Simulation summary

Crystal & Space group & System & Theory & Result \\
\hline
cubic LiCo$_2$Si & #225 & - & DFT-LDA & bulk modulus B$_0$ 207 GPa \\
3R-niobium disulfide & #160 & uniaxial [11$\bar{2}$0] strain of +3%, laterally clamped & rev-vdW-DF2 & average Fermi velocity 2.162 10⁵ m/s; energy relative to the unstrained structure 8.705 meV atom⁻¹; uniaxial normal stress (compression negative) 4.899 GPa \\
RhNi4 & I4/mmm & +1% biaxial strain in the (001) plane & SevenNet-l3i5 (machine-learned potential) & energy relative to the unstrained structure 0.880 meV atom⁻¹; average in-plane normal stress (+ tensile, − compressive) 1.148 GPa \\
PbSn4HgSe6 & P2/m & +3% biaxial strain in the (010) plane, other dimensions held & HSE06 hybrid DFT & computed band gap 0.00 eV \\